| formula | space group | system | method | result |
|---|---|---|---|---|
| B27 TiSi | - | (110) slab, 4.7 Å film | r²SCAN | mean distance to the closest neighbouring atom 2.460 Å; slab thickness d between the centres of the outermost atoms 3.379 Å; shortest interatomic distance d<sub>min</sub> 2.341 Å |
| CdZnO2 | Pna21 | (100) surface, 5.9 Å film | HSE | mean distance to the closest neighbouring atom 1.935 Å; slab thickness d between the centres of the outermost atoms 4.054 Å; shortest interatomic distance d<sub>min</sub> 1.852 Å |
| Ni2 Pt1 Zr2 | P4/mbm | (100) slab, 3.4 Å film | r²SCAN | mean distance to the closest neighbouring atom 2.544 Å; slab thickness d between the centres of the outermost atoms 2.061 Å; shortest interatomic distance d<sub>min</sub> 2.496 Å |
| Co1 Ge1 Zr1 | P4/nmm | (001) slab, 19.2 Å film | GGA-PBEsol | mean distance to the closest neighbouring atom 2.509 Å; slab thickness d between the centres of the outermost atoms 16.54 Å; shortest interatomic distance d<sub>min</sub> 2.395 Å |
| Ta2Fe3Co | - | (10-10) film, about 12 Å thick (on the ordered crystal's own axes), with Mo for the outermost Fe | GGA-PBEsol | mean distance to the closest neighbouring atom 2.443 Å; distance between the outermost atomic planes 11.30 Å; substituent–host nearest-neighbor distance in the film 2.459 Å |
| Au1 Pt1 | Cmmm | (100) slab, 6.9 Å film | r²SCAN | mean distance to the closest neighbouring atom 2.679 Å; slab thickness d between the centres of the outermost atoms 5.618 Å; shortest interatomic distance d<sub>min</sub> 2.580 Å |
| Zr4FeGa | P4/mcc | (110) surface, 9.1 Å film | r²SCAN | mean distance to the closest neighbouring atom 2.660 Å; slab thickness d between the centres of the outermost atoms 8.360 Å; shortest interatomic distance d<sub>min</sub> 2.402 Å |
| Co2 La6 N1 | C2/m | (110) slab, 3.7 Å film | r²SCAN | mean distance to the closest neighbouring atom 2.311 Å; slab thickness d between the centres of the outermost atoms 3.149 Å; shortest interatomic distance d<sub>min</sub> 2.203 Å |
| Zr2GaC | R3m | (11-20) surface, 9.9 Å film | r²SCAN | mean distance to the closest neighbouring atom 2.309 Å; slab thickness d between the centres of the outermost atoms 8.199 Å; shortest interatomic distance d<sub>min</sub> 2.155 Å |
| C1 S2 V2 | P-3m1 | atomically thin sheet, 2 layers | r2SCAN+D3(BJ) | mean distance to the closest neighbouring atom 2.180 Å; distance between the outermost atomic planes 13.65 Å; average interlayer spacing 8.355 Å |
| Ca1 Ge1 Pd1 | P2<sub>1</sub>/c | (010) slab, 11.4 Å film | r²SCAN | mean distance to the closest neighbouring atom 2.623 Å; slab thickness d between the centres of the outermost atoms 10.10 Å; shortest interatomic distance d<sub>min</sub> 2.432 Å |
| Si2CGe | Fmm2 | (110) surface, 6.5 Å film | r²SCAN | mean distance to the closest neighbouring atom 1.888 Å; slab thickness d between the centres of the outermost atoms 5.381 Å; shortest interatomic distance d<sub>min</sub> 1.773 Å |
| Au1 Cu1 Pt1 Ti1 | I-4m2 | (100) slab, 11.7 Å film | r²SCAN | mean distance to the closest neighbouring atom 2.667 Å; slab thickness d between the centres of the outermost atoms 10.05 Å; shortest interatomic distance d<sub>min</sub> 2.565 Å |
| V4Mo4Cr | I4/mmm | (110) surface, 6.4 Å film | r²SCAN | mean distance to the closest neighbouring atom 2.545 Å; slab thickness d between the centres of the outermost atoms 4.177 Å; shortest interatomic distance d<sub>min</sub> 2.466 Å |
| Co1 Ge1 La1 N1 | P4/nmm | (100) slab, 5.7 Å film | r²SCAN | mean distance to the closest neighbouring atom 2.076 Å; slab thickness d between the centres of the outermost atoms 4.191 Å; shortest interatomic distance d<sub>min</sub> 1.872 Å |
| PdTe5 | P2/m | (100) surface, 5.1 Å film | r²SCAN | mean distance to the closest neighbouring atom 2.793 Å; slab thickness d between the centres of the outermost atoms 2.913 Å; shortest interatomic distance d<sub>min</sub> 2.723 Å |